Calculated properties

DFT-PBEsol run on CdSc2Se4, 2D form finished: IP = 5.55 eV
HSE06@PBE run on Ga2SeS, 2D form, two layers, parallel, S over Ga (remark: doubtful) finished: IP = 5.90 eV
DFT (LDA) run on PbHgTe2, 2D form, two layers, parallel, Te over Te (remark: doubtful) finished: IP = 5.33 eV
PBE+D3(BJ) run on copper(I) iodide, 2D form, two layers, turned 180°, I over I finished: IP = 4.69 eV
DFT (LDA) run on WS2, sheet, two layers, turned 180°, S over a hollow finished: IP = 5.52 eV
DFT (LDA) run on cadmium fluoride, 2D form, two layers, turned 180°, F over Cd (remark: doubtful) finished: IP = 8.81 eV
hybrid DFT (HSE06) run on GeSb2Te4, sheet (remark: doubtful) finished: IP = 4.79 eV
DFT-PBEsol run on tungsten ditelluride, 2D form, two layers, turned 180°, Te over W finished: IP = 4.72 eV
DFT (LDA) run on InGaSSe, 2D form, two layers, turned 180°, Se over S (remark: doubtful) finished: IP = 5.94 eV
HSEsol run on BiSbS3, 2D form (remark: doubtful) finished: IP = 6.60 eV
rSCAN run on MoS2, sheet, two layers, turned 180°, S over a hollow finished: IP = 5.66 eV
SCAN run on bismuth sulfide, 2D form, two layers, parallel, S over S finished: IP = 6.51 eV